formula; symmetry; theory; non-SOC r2SCAN band gap [eV]
CuHfKSSe2; Cmcm; r2SCAN meta-GGA; 0.76